Relaxed structures from a DFT study of these cases:
- the reaction NH2(surface) + HCl(g) → Cl(surface) + NH3(g) on β-Si3N4(10-10) with 4.5 NH2 and 4.5 NH per nm², after replacing 0.8 NH2 per nm² by Cl
- the reaction NH2(surface) + 1/2 Cl2(g) → Cl(surface) + 1/2 N2(g) + H2(g) on β-Si3N4(10-10) with 4.5 NH2 and 4.5 NH per nm², after replacing 0.8 NH2 per nm² by Cl
- the reaction NH2(surface) + HCl(g) → Cl(surface) + NH3(g) on β-Si3N4(10-10) with 4.5 NH2 and 4.5 NH per nm², after replacing 1.5 NH2 per nm² by Cl
- the reaction NH2(surface) + 1/2 Cl2(g) → Cl(surface) + 1/2 N2(g) + H2(g) on β-Si3N4(10-10) with 4.5 NH2 and 4.5 NH per nm², after replacing 1.5 NH2 per nm² by Cl
- the reaction NH2(surface) + HCl(g) → Cl(surface) + NH3(g) on β-Si3N4(10-10) with 4.5 NH2 and 4.5 NH per nm², after replacing 3.0 NH2 per nm² by Cl
- the reaction NH2(surface) + 1/2 Cl2(g) → Cl(surface) + 1/2 N2(g) + H2(g) on β-Si3N4(10-10) with 4.5 NH2 and 4.5 NH per nm², after replacing 3.0 NH2 per nm² by Cl
- the reaction NH2(surface) + HCl(g) → Cl(surface) + NH3(g) on β-Si3N4(10-10) with 4.5 NH2 and 4.5 NH per nm², after replacing 4.5 NH2 per nm² by Cl
- the reaction NH2(surface) + 1/2 Cl2(g) → Cl(surface) + 1/2 N2(g) + H2(g) on β-Si3N4(10-10) with 4.5 NH2 and 4.5 NH per nm², after replacing 4.5 NH2 per nm² by Cl

They can include metastable forms and reference structures, such as a clean host or a free molecule. Learned potentials proposed many of the starting structures, and made any amorphous part.

The surface at one coverage (ClH28N53Si36), relaxed in r2SCAN+rVV10 with the first 48 atoms held:
118
Lattice="11.5584 0 0 -1.5723 11.451 0 0 0 29" pbc="T T F"
H 10.957 0.417 2
H 8.768 2.325 2
H 6.58 4.234 2
H 4.391 6.142 2
H 2.203 8.051 2
H 0.014 9.96 2
H 4.838 0.961 3.159
H 2.649 2.869 3.159
H 0.461 4.778 3.159
H 9.831 6.686 3.159
H 7.642 8.595 3.159
H 5.454 10.504 3.159
Si 10.872 0.317 3.477
Si 8.683 2.225 3.477
Si 6.495 4.134 3.477
Si 4.306 6.042 3.477
Si 2.118 7.951 3.477
Si -0.071 9.859 3.477
N 5.232 0.477 3.955
N 9.247 0.663 3.975
N 3.044 2.386 3.955
N 7.058 2.571 3.975
N 0.855 4.294 3.955
N 4.87 4.48 3.975
N 10.225 6.203 3.955
N 2.681 6.388 3.975
N 8.037 8.111 3.955
N 0.493 8.297 3.975
N 5.848 10.02 3.955
N 9.863 10.205 3.975
N 0.355 1.511 4.179
N 9.725 3.42 4.179
N 7.536 5.328 4.179
N 5.348 7.237 4.179
N 3.159 9.145 4.179
N 0.971 11.054 4.179
Si 1.998 1.187 4.629
Si -0.191 3.095 4.629
Si 9.18 5.003 4.629
Si 6.991 6.912 4.629
Si 4.803 8.82 4.629
Si 2.614 10.729 4.629
Si 6.138 1.516 4.997
Si 3.95 3.425 4.997
Si 1.761 5.333 4.997
Si -0.427 7.242 4.997
Si 8.943 9.15 4.997
Si 6.754 11.059 4.997
N 7.25 0.596 5.943
N 5.062 2.51 5.946
N 2.88 4.417 5.945
N 0.686 6.325 5.946
N 10.056 8.232 5.949
N 7.864 10.14 5.947
N 2.126 1.275 6.354
N -0.062 3.186 6.356
N 9.304 5.09 6.357
N 7.113 6.993 6.36
N 4.924 8.903 6.358
N 2.737 10.811 6.357
Si 3.233 0.344 7.307
Si 1.05 2.257 7.306
Si 10.426 4.172 7.309
Si 8.246 6.085 7.309
Si 6.05 7.995 7.307
Si 3.851 9.889 7.312
Si 7.376 0.718 7.668
Si 5.183 2.62 7.668
Si 2.991 4.536 7.669
Si 0.807 6.464 7.674
Si 10.193 8.369 7.679
Si 7.992 10.273 7.674
N 9.008 0.401 8.149
N 6.815 2.295 8.131
N 2.444 6.107 8.136
N 9.623 9.942 8.144
N 4.637 4.205 8.165
N 0.272 8.04 8.158
N 4.135 1.422 8.305
N 1.96 3.324 8.308
N -0.229 5.244 8.299
N 9.143 7.156 8.301
N 6.946 9.063 8.303
N 4.754 10.969 8.296
N 0.152 1.22 8.355
N 9.525 3.136 8.368
N 7.339 5.033 8.37
N 5.142 6.951 8.368
N 2.964 8.853 8.378
N 0.76 10.766 8.358
Si 7.892 3.445 8.828
Si 5.712 5.391 8.785
Si 3.492 7.283 8.834
Si -0.859 11.101 8.847
Si 10.091 1.559 8.851
Si 1.339 9.223 8.9
H 2.341 2.855 9.12
H 4.465 0.983 9.155
H 0.087 4.83 9.166
H 9.425 6.772 9.192
H 7.245 8.662 9.182
H 5.027 10.584 9.19
N 7.802 3.125 10.522
N 3.271 7.104 10.533
N -0.912 10.86 10.549
N 10.065 1.323 10.56
N 1.357 9.209 10.606
H 3.145 6.153 10.847
H 6.863 3.014 10.877
Cl 5.651 5.269 10.895
H 9.183 1.633 10.958
H 1.857 8.412 10.984
H 0.454 9.341 11.04
H 9.748 11.099 10.954
H 10.82 1.786 11.05
H 8.274 3.79 11.123
H 3.969 7.533 11.126
H -0.172 11.309 11.073

The surface at one coverage (Cl2H26N52Si36), relaxed in r2SCAN+rVV10 with the first 48 atoms held:
116
Lattice="11.5584 0 0 -1.5723 11.451 0 0 0 29" pbc="T T F"
H 10.957 0.417 2
H 8.768 2.325 2
H 6.58 4.234 2
H 4.391 6.142 2
H 2.203 8.051 2
H 0.014 9.96 2
H 4.838 0.961 3.159
H 2.649 2.869 3.159
H 0.461 4.778 3.159
H 9.831 6.686 3.159
H 7.642 8.595 3.159
H 5.454 10.504 3.159
Si 10.872 0.317 3.477
Si 8.683 2.225 3.477
Si 6.495 4.134 3.477
Si 4.306 6.042 3.477
Si 2.118 7.951 3.477
Si -0.071 9.859 3.477
N 5.232 0.477 3.955
N 9.247 0.663 3.975
N 3.044 2.386 3.955
N 7.058 2.571 3.975
N 0.855 4.294 3.955
N 4.87 4.48 3.975
N 10.225 6.203 3.955
N 2.681 6.388 3.975
N 8.037 8.111 3.955
N 0.493 8.297 3.975
N 5.848 10.02 3.955
N 9.863 10.205 3.975
N 0.355 1.511 4.179
N 9.725 3.42 4.179
N 7.536 5.328 4.179
N 5.348 7.237 4.179
N 3.159 9.145 4.179
N 0.971 11.054 4.179
Si 1.998 1.187 4.629
Si -0.191 3.095 4.629
Si 9.18 5.003 4.629
Si 6.991 6.912 4.629
Si 4.803 8.82 4.629
Si 2.614 10.729 4.629
Si 6.138 1.516 4.997
Si 3.95 3.425 4.997
Si 1.761 5.333 4.997
Si -0.427 7.242 4.997
Si 8.943 9.15 4.997
Si 6.754 11.059 4.997
N 7.249 0.595 5.945
N 5.061 2.509 5.944
N 0.691 6.325 5.944
N 10.053 8.231 5.947
N 2.88 4.421 5.951
N 7.867 10.141 5.952
N 2.124 1.278 6.352
N -0.06 3.191 6.351
N 9.309 5.1 6.353
N 7.106 6.994 6.361
N 4.921 8.901 6.361
N 2.739 10.82 6.355
Si 3.235 0.354 7.308
Si 1.05 2.261 7.304
Si 10.425 4.174 7.302
Si 8.243 6.086 7.306
Si 6.056 8.003 7.311
Si 3.857 9.906 7.306
Si 7.379 0.721 7.673
Si 5.187 2.627 7.665
Si 2.999 4.538 7.677
Si 0.806 6.45 7.668
Si 10.178 8.376 7.676
Si 8.008 10.282 7.685
N 6.817 2.299 8.127
N 0.258 8.02 8.133
N 9.011 0.405 8.158
N 4.644 4.214 8.153
N 2.453 6.121 8.157
N 9.645 9.952 8.159
N 0.146 1.231 8.346
N 4.137 1.433 8.29
N 9.521 3.14 8.349
N 1.954 3.336 8.299
N -0.228 5.241 8.3
N 9.135 7.16 8.295
N 6.952 9.071 8.301
N 4.758 10.969 8.302
N 7.341 5.035 8.363
N 5.144 6.956 8.389
N 2.944 8.867 8.361
N 0.773 10.772 8.369
Si 7.895 3.448 8.823
Si 5.718 5.384 8.803
Si 3.506 7.312 8.806
Si 1.297 9.204 8.831
Si 10.092 1.574 8.853
Si -0.849 11.141 8.896
H 4.354 1.084 9.213
H 2.209 2.951 9.199
H 0.08 4.824 9.168
H 9.366 6.808 9.213
H 7.186 8.71 9.216
H 5.045 10.573 9.187
N 7.822 3.116 10.513
N 1.048 9.049 10.527
N 10.086 1.377 10.559
N -0.838 11.137 10.6
H 6.887 3.016 10.879
Cl 5.672 5.202 10.88
Cl 3.378 7.217 10.883
H 0.962 8.099 10.856
H 9.219 1.693 10.979
H 10.876 1.789 11.038
H -0.36 10.328 10.981
H 9.818 11.289 11.031
H 8.309 3.773 11.111
H 1.722 9.515 11.122

The surface at one coverage (Cl2H26N52Si36), relaxed in r2SCAN+rVV10 with the first 48 atoms held:
116
Lattice="11.5584 0 0 -1.5723 11.451 0 0 0 29" pbc="T T F"
H 10.957 0.417 2
H 8.768 2.325 2
H 6.58 4.234 2
H 4.391 6.142 2
H 2.203 8.051 2
H 0.014 9.96 2
H 4.838 0.961 3.159
H 2.649 2.869 3.159
H 0.461 4.778 3.159
H 9.831 6.686 3.159
H 7.642 8.595 3.159
H 5.454 10.504 3.159
Si 10.872 0.317 3.477
Si 8.683 2.225 3.477
Si 6.495 4.134 3.477
Si 4.306 6.042 3.477
Si 2.118 7.951 3.477
Si -0.071 9.859 3.477
N 5.232 0.477 3.955
N 9.247 0.663 3.975
N 3.044 2.386 3.955
N 7.058 2.571 3.975
N 0.855 4.294 3.955
N 4.87 4.48 3.975
N 10.225 6.203 3.955
N 2.681 6.388 3.975
N 8.037 8.111 3.955
N 0.493 8.297 3.975
N 5.848 10.02 3.955
N 9.863 10.205 3.975
N 0.355 1.511 4.179
N 9.725 3.42 4.179
N 7.536 5.328 4.179
N 5.348 7.237 4.179
N 3.159 9.145 4.179
N 0.971 11.054 4.179
Si 1.998 1.187 4.629
Si -0.191 3.095 4.629
Si 9.18 5.003 4.629
Si 6.991 6.912 4.629
Si 4.803 8.82 4.629
Si 2.614 10.729 4.629
Si 6.138 1.516 4.997
Si 3.95 3.425 4.997
Si 1.761 5.333 4.997
Si -0.427 7.242 4.997
Si 8.943 9.15 4.997
Si 6.754 11.059 4.997
N 5.067 2.506 5.95
N 2.869 4.413 5.944
N 10.06 8.231 5.95
N 7.862 10.138 5.944
N 7.255 0.603 5.954
N 0.69 6.328 5.954
N 2.124 1.283 6.351
N -0.069 3.184 6.356
N 9.302 5.09 6.355
N 7.117 7.009 6.351
N 4.924 8.91 6.356
N 2.737 10.815 6.355
Si 3.24 0.359 7.303
Si 1.057 2.268 7.301
Si 10.428 4.182 7.309
Si 8.233 6.085 7.304
Si 6.05 7.994 7.301
Si 3.862 9.908 7.309
Si 7.374 0.745 7.684
Si 5.2 2.629 7.681
Si 2.993 4.533 7.667
Si 0.808 6.471 7.684
Si 10.193 8.354 7.681
Si 7.986 10.258 7.667
N 9.019 0.393 8.15
N 4.623 4.203 8.129
N 2.454 6.118 8.15
N 9.616 9.928 8.129
N 6.84 2.321 8.18
N 0.275 8.047 8.181
N 4.146 1.425 8.298
N 1.946 3.337 8.3
N 7.315 5.053 8.337
N -0.231 5.255 8.293
N 9.139 7.151 8.298
N 6.939 9.062 8.299
N 0.75 10.778 8.336
N 4.762 10.98 8.293
N 0.153 1.219 8.356
N 9.528 3.134 8.368
N 5.146 6.945 8.356
N 2.962 8.859 8.368
Si 10.088 1.574 8.774
Si 5.694 5.361 8.816
Si 3.522 7.3 8.774
Si -0.872 11.086 8.816
Si 7.908 3.519 8.897
Si 1.342 9.245 8.897
H 4.382 1.051 9.207
H 2.196 2.966 9.205
H -0.07 4.946 9.242
H 9.375 6.776 9.207
H 7.186 8.693 9.206
H 4.921 10.672 9.242
N 5.591 5.06 10.507
N -0.975 10.784 10.506
N 7.955 3.602 10.592
N 1.391 9.328 10.592
Cl 10.011 1.388 10.88
H 4.659 4.883 10.85
Cl 3.446 7.113 10.88
H 9.652 10.609 10.85
H 7.074 3.837 11.028
H 0.51 9.558 11.031
H 1.032 0.013 11.118
H 8.492 2.937 11.119
H 6.023 5.742 11.118
H 1.935 8.668 11.118

The surface at one coverage (Cl4H22N50Si36), relaxed in r2SCAN+rVV10 with the first 48 atoms held:
112
Lattice="11.5584 0 0 -1.5723 11.451 0 0 0 29" pbc="T T F"
H 10.957 0.417 2
H 8.768 2.325 2
H 6.58 4.234 2
H 4.391 6.142 2
H 2.203 8.051 2
H 0.014 9.96 2
H 4.838 0.961 3.159
H 2.649 2.869 3.159
H 0.461 4.778 3.159
H 9.831 6.686 3.159
H 7.642 8.595 3.159
H 5.454 10.504 3.159
Si 10.872 0.317 3.477
Si 8.683 2.225 3.477
Si 6.495 4.134 3.477
Si 4.306 6.042 3.477
Si 2.118 7.951 3.477
Si -0.071 9.859 3.477
N 5.232 0.477 3.955
N 9.247 0.663 3.975
N 3.044 2.386 3.955
N 7.058 2.571 3.975
N 0.855 4.294 3.955
N 4.87 4.48 3.975
N 10.225 6.203 3.955
N 2.681 6.388 3.975
N 8.037 8.111 3.955
N 0.493 8.297 3.975
N 5.848 10.02 3.955
N 9.863 10.205 3.975
N 0.355 1.511 4.179
N 9.725 3.42 4.179
N 7.536 5.328 4.179
N 5.348 7.237 4.179
N 3.159 9.145 4.179
N 0.971 11.054 4.179
Si 1.998 1.187 4.629
Si -0.191 3.095 4.629
Si 9.18 5.003 4.629
Si 6.991 6.912 4.629
Si 4.803 8.82 4.629
Si 2.614 10.729 4.629
Si 6.138 1.516 4.997
Si 3.95 3.425 4.997
Si 1.761 5.333 4.997
Si -0.427 7.242 4.997
Si 8.943 9.15 4.997
Si 6.754 11.059 4.997
N 7.256 0.592 5.948
N 2.885 4.413 5.949
N 0.682 6.325 5.949
N 10.06 8.226 5.95
N 5.062 2.511 5.95
N 7.865 10.139 5.952
N 2.131 1.301 6.345
N -0.072 3.2 6.35
N 9.296 5.101 6.353
N 7.104 7.006 6.359
N 4.913 8.915 6.356
N 2.737 10.828 6.354
Si 3.248 0.386 7.296
Si 1.059 2.284 7.297
Si 10.428 4.191 7.306
Si 8.243 6.099 7.304
Si 6.051 8.018 7.307
Si 3.868 9.928 7.309
Si 7.409 0.733 7.674
Si 5.196 2.649 7.675
Si 3.014 4.552 7.675
Si 0.816 6.461 7.673
Si 10.187 8.366 7.675
Si 8 10.294 7.682
N 6.843 2.32 8.085
N 2.467 6.143 8.083
N 9.638 9.937 8.12
N 9.046 0.426 8.186
N 4.661 4.237 8.196
N 0.278 8.047 8.184
N 0.162 1.237 8.327
N 4.156 1.444 8.285
N 1.966 3.354 8.28
N -0.223 5.259 8.288
N 9.148 7.159 8.291
N 6.955 9.081 8.287
N 0.757 10.801 8.339
N 4.778 10.989 8.288
N 9.515 3.165 8.365
N 7.339 5.056 8.369
N 5.133 6.986 8.372
N 2.957 8.891 8.385
Si 7.888 3.478 8.775
Si 5.723 5.435 8.846
Si 3.493 7.308 8.799
Si 1.327 9.259 8.821
Si -0.887 11.128 8.806
Si 10.125 1.625 8.905
H 4.201 1.222 9.269
H 1.941 3.184 9.275
H -0.177 5.036 9.273
H 9.235 6.904 9.264
H 6.982 8.876 9.275
H 4.842 10.76 9.27
N -1.158 10.957 10.496
N 10.283 1.707 10.591
Cl 7.644 3.124 10.814
Cl 3.207 7.003 10.81
H -1.285 10.007 10.81
Cl 5.816 5.509 10.902
Cl 1.266 9.313 10.9
H 10.707 0.886 11.004
H -0.481 11.391 11.11
H 9.545 2.09 11.154

The surface at one coverage (Cl6H18N48Si36), relaxed in r2SCAN+rVV10 with the first 48 atoms held:
108
Lattice="11.5584 0 0 -1.5723 11.451 0 0 0 29" pbc="T T F"
H 10.957 0.417 2
H 8.768 2.325 2
H 6.58 4.234 2
H 4.391 6.142 2
H 2.203 8.051 2
H 0.014 9.96 2
H 4.838 0.961 3.159
H 2.649 2.869 3.159
H 0.461 4.778 3.159
H 9.831 6.686 3.159
H 7.642 8.595 3.159
H 5.454 10.504 3.159
Si 10.872 0.317 3.477
Si 8.683 2.225 3.477
Si 6.495 4.134 3.477
Si 4.306 6.042 3.477
Si 2.118 7.951 3.477
Si -0.071 9.859 3.477
N 5.232 0.477 3.955
N 9.247 0.663 3.975
N 3.044 2.386 3.955
N 7.058 2.571 3.975
N 0.855 4.294 3.955
N 4.87 4.48 3.975
N 10.225 6.203 3.955
N 2.681 6.388 3.975
N 8.037 8.111 3.955
N 0.493 8.297 3.975
N 5.848 10.02 3.955
N 9.863 10.205 3.975
N 0.355 1.511 4.179
N 9.725 3.42 4.179
N 7.536 5.328 4.179
N 5.348 7.237 4.179
N 3.159 9.145 4.179
N 0.971 11.054 4.179
Si 1.998 1.187 4.629
Si -0.191 3.095 4.629
Si 9.18 5.003 4.629
Si 6.991 6.912 4.629
Si 4.803 8.82 4.629
Si 2.614 10.729 4.629
Si 6.138 1.516 4.997
Si 3.95 3.425 4.997
Si 1.761 5.333 4.997
Si -0.427 7.242 4.997
Si 8.943 9.15 4.997
Si 6.754 11.059 4.997
N 7.259 0.589 5.948
N 5.057 2.509 5.948
N 2.882 4.406 5.947
N 0.68 6.326 5.949
N 10.064 8.223 5.948
N 7.861 10.143 5.949
N 2.119 1.294 6.351
N -0.072 3.199 6.356
N 9.3 5.11 6.352
N 7.109 7.015 6.357
N 4.924 8.927 6.352
N 2.733 10.833 6.356
Si 3.252 0.392 7.304
Si 1.068 2.296 7.304
Si 10.433 4.209 7.304
Si 8.25 6.112 7.305
Si 6.056 8.025 7.305
Si 3.873 9.93 7.304
Si 7.4 0.74 7.673
Si 5.199 2.659 7.672
Si 3.023 4.557 7.672
Si 0.823 6.476 7.673
Si 10.204 8.374 7.673
Si 8.004 10.293 7.673
N 6.852 2.333 8.046
N 2.476 6.149 8.045
N 9.657 9.966 8.045
N 9.046 0.429 8.207
N 4.669 4.246 8.205
N 0.293 8.063 8.208
N 4.162 1.452 8.287
N 1.978 3.358 8.287
N -0.214 5.269 8.287
N 9.16 7.174 8.287
N 6.967 9.086 8.287
N 4.782 10.992 8.287
N 0.164 1.25 8.361
N 9.514 3.176 8.361
N 7.345 5.067 8.363
N 5.137 6.993 8.363
N 2.968 8.884 8.361
N 0.759 10.81 8.36
Si 7.874 3.486 8.783
Si 3.496 7.303 8.783
Si -0.881 11.119 8.782
Si 10.113 1.636 8.857
Si 5.735 5.452 8.857
Si 1.359 9.271 8.857
H 4.132 1.298 9.285
H 1.97 3.185 9.282
H -0.249 5.118 9.286
H 9.152 7.001 9.283
H 6.934 8.934 9.286
H 4.776 10.818 9.282
Cl 7.542 3.092 10.771
Cl 3.159 6.913 10.771
Cl -1.215 10.725 10.77
Cl 10.259 1.793 10.904
Cl 5.871 5.6 10.905
Cl 1.508 9.434 10.903
